Calculated properties

Crystal  Space group  System  Method  Result  experiment
Mn8Si  Cmcm  -  DFT (r2SCAN)  volume 13.1 Å³ per atom  -
tetragonal AlNiGe  P4/nmm  no spin  DFT (r2SCAN)  heat of formation -0.34 eV/atom  -
triclinic ZnSr2I6  P-1  -  DFT (r2SCAN)  volume 45.5 Å³ per atom  -
MgF2  Cmcm  -  DFT (r2SCAN)  ρ 2.70 g/cm^3; ΔE vs. competing phases 169 meV/atom; cohesion energy 4.82 eV/atom  MgF2 (P42/mnm): cohesive energy 4.91 eV per atom (heats of formation); MgF2 (sellaite, P42/mnm): density 3.18 g/cm³